{"formula": "an adatom of F on free-standing monolayer WS2 (2H) under 4% biaxial tension", "xc": "r2SCAN+rVV10", "remark": "not checked against measurements", "binding energy of the free neutral atom to the sheet (positive if bound) [eV]": 1.37}